GaF3(01-12) at its fivefold site, ligand transfer F* + HI → I* + HF, which hands I to a top Ga atom (originally bonded to 5 F), 2.01 nm² supercell; HSE06-D3(BJ)//r²SCAN+rVV10 (remark: r2SCAN+rVV10 missed its lab check on barriers; a barrierless path may exist; a lower path may exist; the product has a lower form; the saddle may be that of another motion); largest cumulative energy rise from any state to a later one on the reaction and desorption pathway: 1.33 eV
O diffusing inward at the Al-terminated γ-TiAl(110) surface, indices of the four-atom cell, the most weakly bound atom of an adsorbed layer of 10.2 O atoms/nm² (7 per cell), with the others left on the surface, from its most stable site on the surface to that up to 2.15 Å deep; BEEF-vdW on rescaled rev-vdW-DF2 geometries (remark: not checked against measurements; the saddle leads to a state with another adatom moved); overall energy barrier without zero-point correction: 0.83 eV